dielectric-dependent range-separated hybrid r2SCAN gives a single-atom O adsorbate on free-standing penta-PdSe<sub>2</sub> monolayer (remark: depends on the cell's size; such values missed their lab check) a (+1/0) CTL above the VBM of -0.11 eV, a (+1/0) CTL below the CBM of 2.91 eV and a vacuum-referenced (+1/0) charge transition level of -6.41 eV.

RPBE//rev-vdW-DF2 predicts that CH<sub>2</sub>C(CH)O on the (0001) surface of ruthenium (remark: the same calculation in rev-vdW-DF2 missed its lab check) has a formation energy taking CH<sub>4</sub>(g), H<sub>2</sub>O(g) and H<sub>2</sub>(g) as reference states of 4.30 eV.

transition-state theory on rev-vdW-DF2//r2SCAN+rVV10 (no better than guessing on published processes) gives the initial uptake of MoOCl4 after the inhibitor butanal (100 Pa; a full layer wherever it stays) on bare TiN(100) against amorphous Al<sub>2</sub>O<sub>3</sub> terminated by 7.2 OH per nm² (precursor partial pressure 10 Pa) (remark: this method missed its lab check on sticking probabilities; first steps on ideal surfaces, not a film's selectivity; one patch of a glass that a learned potential made; the limits are for a further step that takes 1 s or no time; the slab has a lower form; this approach missed its lab check on selectivity; uptake on Al2O3 is rough) a lower bound of log10 of the TiN(100)-to-Al<sub>2</sub>O<sub>3</sub> uptake-rate ratio at 250 °C of -16.5, a lower bound of log10 of the TiN(100)-to-Al<sub>2</sub>O<sub>3</sub> uptake-rate ratio at 400 °C of -17.0, a lower bound of log10 of the TiN(100)-to-Al<sub>2</sub>O<sub>3</sub> uptake-rate ratio at 550 °C of -17.3, an upper limit of the base-10 logarithm of the uptake rate on TiN(100) relative to Al<sub>2</sub>O<sub>3</sub> at 250 °C of -3.4, an upper limit of the base-10 logarithm of the uptake rate on TiN(100) relative to Al<sub>2</sub>O<sub>3</sub> at 400 °C of -3.9 and an upper limit of the base-10 logarithm of the uptake rate on TiN(100) relative to Al<sub>2</sub>O<sub>3</sub> at 550 °C of -4.1.

ωB97X-D3(BJ) gives the gas-phase reaction CoCp(CO) + Si(NH2)4 → CoH(NHSi(NH2)3)Cp(CO) (second reactant: a molecular model of an amino group; surface modeled: silicon nitride) an entropy of activation at 298 K with respect to the free reactants (singlet channel, 1 bar standard state) of -186.5 J/(mol K) and a ZPE contribution to ΔH‡ relative to the separated reactants on the singlet surface of -3.5 kJ/mol.

r2SCAN ΔSCF on r2SCAN+rVV10 geometries predicts that a Hf atom (in C7H12HfNO; bonded to O, N and 5 C, and to 2 O of the surface) of the adsorbed product of the step O-Hf(C5H5)(NMe2)2* + H2O → O-Hf(C5H5)(NMe2)(OH)* + HNMe2 (earlier: HfCp(NMe2)3 binds at O-H and loses NMe2 as HNMe2) on hydroxylated monoclinic HfO2(-111), with 2.3 terminal OH and 2.3 bridging OH per nm² (coverage 0.76 per nm²) (remark: its lab check passed, but had no case like this; the product may have lower forms; less sure for a transition metal in a compound) has a binding energy offset of the hafnium 4f7/2 photoemission peak from the substrate's own peak of -0.11 eV, an initial-state component of the Hf 4f7/2 binding energy shift with respect to the substrate line of -0.08 eV and a ΔBE_final(Hf 4f7/2) vs. substrate peak of -0.03 eV.

r2SCAN predicts that Cr-substituted wurtzite AlN (16.7% cation-site substitution) (fully relaxed, single Al<sub>40</sub>Cr<sub>8</sub>N<sub>48</sub> SQS) (remark: not checked against measurements) has a unit-cell edge length a of 3.144 Å and a lattice parameter c of 4.950 Å.

PBEsol predicts that layered hexagonal GaN doped with 4.17 cat% B, held flat (epitaxially strained to the (0001) plane of the wurtzite phase at +3% biaxial strain, single Ga<sub>46</sub>B<sub>2</sub>N<sub>48</sub> SQS) (remark: not checked against measurements) has a unit-cell edge length a of 3.251 Å and a lattice parameter c of 4.876 Å.

r2SCAN+rVV10 on r2SCAN geometries predicts that an interstitial Rh impurity in hydrogenated silicon carbonitride dielectric (amorphous SiCN:H, [H] = 39 at.%) (charge state +1, E<sub>F</sub> at midgap, averaged over the lowest-energy site of each cell) (remark: not checked against measurements; the glass is a bond-switching model; the glass settled further in some cells) has a solution energy with bulk rhodium as the reference state of 2.03 eV and a solution energy referenced to the isolated Rh atom of -3.75 eV.

ωB97M-V//ωB97X-D3(BJ) gives gaseous IrCl2Br2⁺ (cation of: dibromodichloroiridium) a 2S+1 (ground state) of 1.

one-shot HSE06 on r2SCAN+rVV10 orbitals and geometries gives a freestanding (01-12)-oriented α-Ga<sub>2</sub>O<sub>3</sub> (corundum structure, R-3c) film 8 cation layers thick (3 adsorbed H<sub>2</sub>O per face per 27 Å² surface unit cell, indices based on a 5.0 × 5.0 × 13.4 Å unit cell) (remark: not checked against measurements; some molecules are loosely bound and turn easily; sensitive to the arrangement of H; the k-mesh can miss a band edge) a two-surface average ionization energy (IE) of 8.79 eV, an electron affinity referenced to the mean vacuum level of the two surfaces of 4.16 eV and a theoretical band-gap energy (counting any surface states) of 4.64 eV.

rev-vdW-DF2 predicts that MoI<sub>2</sub> on Mo/N-terminated β-Mo<sub>2</sub>N(001) (remark: the program warned about an electronic state) has a nearest-neighbour Mo_ads–N_surf distance of 2.06 Å, a shortest bond from adsorbate Mo to surface Mo of 2.24 Å, a nearest-neighbour I_ads–Mo_surf distance of 2.89 Å and a maximum Mo-I bond length within the adsorbate of 2.81 Å.

HSE06 predicts that a native Zr interstitial (Zr<sub>i</sub>) in monoclinic zirconia [P2<sub>1</sub>/c] (charge -1, spin 1/2, about C1 symmetry, nucleus: Zr with 7 O at 2.04 to 2.34 Å, 4.19 Å from the atom with the most spin) (remark: hardly checked against measurements for such a metal; much of the isotropic part may be the PAW potential's error; the isotropic part is numerically unsure by about 3 MHz; the orbital term is left out, and may be large; the isotropic part lacks core polarization) has an isotropic component of the ⁹¹Zr hyperfine tensor of -9.51 MHz.

optB86b-vdW on r2SCAN geometries predicts that Ru on a lattice site (Ru<sub>Re</sub>) in Re (rhenium) [P6<sub>3</sub>/mmc] (remark: not checked against measurements) has an impurity formation energy of Ru with μ_Ru = E<sub>bulk</sub>(Ru) of -0.20 eV.

r2SCAN-D4/SMD//B3LYP-D4 with no outer waters predicts that the aqueous half-reaction [MoCl3(OH)2(H2O)]⁻ + H⁺ + e⁻ ⇌ [MoCl3(OH)(H2O)2]⁻ (remark: the same calculation in ωB97M-V/SMD missed its lab check; the method's mean absolute error on like measurements is 0.26 V) has a standard electrode potential vs SHE of -0.34 V.

PBEsol gives a kink in the step along [1-11] on the (110) surface of Mo [Im-3m] (unreconstructed, from the vicinal (11 7 -2) surface with kinks 7.2 Å apart and terraces 8.6 Å wide, for the Mo atom with 8 neighbours within 3.25 Å) an outward displacement from the bulk position normal to the vicinal surface of -0.20 Å, an average bond length change relative to bulk of -3.3 % and an ε<sub>d</sub> − E<sub>F</sub> (occupied states only) of -2.27 eV.

scalar-relativistic LDA gives a pair of neutral N atoms in vacuum (vs. E<sub>cm</sub>, classical scattering on the repulsive part of V(r), lowest state found) (remark: not checked against measurements) a MTCS at 100 eV of 1.09 Å², a MTCS at 300 eV of 0.623 Å², a MTCS at 1000 eV of 0.233 Å² and a MTCS at 3000 eV of 0.0773 Å².